Simulation summary

| formula | space group | method | magnetic moment at the Pu site [Bohr magnetons] |
|---|---|---|---|
| Rb3Na2PuF9 | P-3m1, no. 164 | r2SCAN | 3.50 |